[GGA-PBEsol] B2 CoFe (Pm-3m), (110) surface, 4.0 Å film: electron work function = 4.89 eV
[RPBE] Li2ZnGe2O6 (P2): hole effective mass m_h* harmonically averaged over directions = 4.375 m0
[r2SCAN+D3(BJ)] ordered Ga₀.₇₅Al₀.₂₅As (No. 8), neutral V_Ga (site 1 of 3), 32-atom cell, from the pure elements (remark: doubtful: it includes the strain energy of another functional's geometry): defect formation energy = 4.05 eV
[GGA-PBEsol] CoNiSi₄ (No. 166), neutral Co_Si (4-fold site), 24-atom cell: average DOS within approximately ±0.4 eV of the Fermi level = 0.388 states/eV per atom, spin polarisation in the vicinity of the Fermi level = -11.35 %, net spin magnetic moment per cell = 1.808 μ_B, largest single-site spin moment (m_max) = 1.236 μ_B